Computed values

With DD-PBE0, we obtain for an interstitial O₂ molecule in 10:1:1 amorphous In-Ga-Zn oxide (ratio In:Ga:Zn) (site adjoining a void, optimized at q = 0 to O₂ of spin multiplicity 3, one O with no M–O bond, the other with a 2.43 Å bond to In, εF at the CBM, chemical potential set by O₂ gas) (remark: a learned potential made the glass; not checked against measurements, and a related check on crystals missed; without dispersion; one site in one model) a formation energy (charge 0) of 1.65 eV, a formation energy (charge -1) of 0.82 eV and a formation energy (charge -2) of 0.32 eV.
Calculations on the SiH₂OC(CH₃)(CHC(CH₃)(O)) adsorbate on Mo(111) with RPBE//rev-vdW-DF2 (remark: the same calculation in rev-vdW-DF2 missed its lab check; some starts fell apart, so it may be short-lived) yield a formation energy (against CH4(g), H2O(g), SiH4(g) and H2(g)) of 3.39 eV.
Calculations on interstitial O in amorphous In-Ga-Zn-O with an In:Ga:Zn atomic ratio of 1:3:6 (at a site where it rests at charge 0 as a peroxide ion, with O bonded to Ga at 1.95 Å, Zn at 2.00 Å, Zn at 2.23 Å, and O bonded to In at 2.31 Å, In at 2.36 Å, Fermi level at the conduction band minimum, against ½O2) with r²SCAN (remark: a learned potential made the glass; not checked against measurements, and a related check on crystals missed; one site in one model) yield a formation energy (charge 0) of 0.95 eV.
With RPBE//rev-vdW-DF2, we obtain for c-CCCH₂CH₂CCCH₂CH/Ru(0001) (remark: the same calculation in rev-vdW-DF2 missed its lab check) a formation energy (against CH4(g) and H2(g)) of 10.11 eV.